First-principles data

V4Si2C (Pbam)
functional: DFT-r2SCAN
states at the Fermi level per eV per atom of its element (V 3d): 0.90
states at the Fermi level per eV per atom of its element (Si 3p): 0.094
states at the Fermi level per eV per atom of its element (C 2p): 0.037

Pd5Ga3 (Cmmm, #65)
functional: DFT-r2SCAN
states at the Fermi level per eV per atom of its element (Pd 4d): 0.26
states at the Fermi level per eV per atom of its element (Ga 4s): 0.048
states at the Fermi level per eV per atom of its element (Ga 4p): 0.34